gamma2-Al8Mn5 in R3m by r²SCAN => shear modulus 68 GPa, Young's modulus 163 GPa
Hf2ZrB4 in Immm, spin-orbit: if heavy by the Boltzmann equation for a metal (on r²SCAN's electron-phonon coupling, with PBEsol's spin-orbit correction) => phonon-limited resistivity at 300 K in r2SCAN, with any correction for spin-orbit coupling 15.10 μΩ cm, phonon-limited resistivity at 300 K along the best direction 9.67 μΩ cm, ratio of the highest to the lowest resistivity by direction 2.33, mean free path of electrons at 300 K in r2SCAN, with any correction for spin-orbit coupling 12.0 nm, Drude lifetime of the electrons at 300 K in r2SCAN, with any correction for spin-orbit coupling 18.2 fs, resistivity at 300 K of a square wire 8 nm wide in r2SCAN, with any correction for spin-orbit coupling 17.9 μΩ cm
Ca2MoO18Sr4V5 in P4/mmm by r²SCAN => bulk modulus 192 GPa
ordered Hg0.5Cd0.5As2 in F222 by r²SCANh => calculated band gap 0.2 eV
Fe3Rh2 in I4/mmm by r²SCAN => largest atomic moment 3.41 μB, magnetisation 2.04 T, size of the spin polarisation at Fermi level 70 %, lead of parallel spins over the best other order 116 meV per magnetic atom [lab value: Fe0.6Rh0.4 (alloy): saturation moment per atom 2.26 μB (0 K)]
AgHfO6SrTa in P2_1 by r²SCAN => density 8.40 g/cm³, energy above competing phases 19 meV/atom, cohesive energy 6.58 eV/atom
MgO6SiTe in P4_2nm by HSE => calculated band gap 3.6 eV
GeTe in Cmc21, (010) surface by r²SCAN+D4 => surface energy 0.2 J/m2
Al3Mn4Ni2 in I4/mmm by r²SCAN => calculated band gap 0.0 eV
ordered Hg0.75Zn0.25S in I-42m by HSE => calculated least direct gap 0.98 eV
ordered In0.75Ga0.25Pa3N6 in Cm by r²SCAN => bulk modulus 187 GPa
Ba4In2Se5Te2 in P4/mbm by perturbation theory (r²SCAN) => electronic permittivity, as AMSET was given it 6.3